In4GaB2Sb7 (space group Imm2) by DFT (PBEsol) -> E_form 0.19 eV/atom
GdCoC2 (space group Cc) by rMS-RPBEl -> total magnetic moment per atom 1.76 Bohr magnetons per atom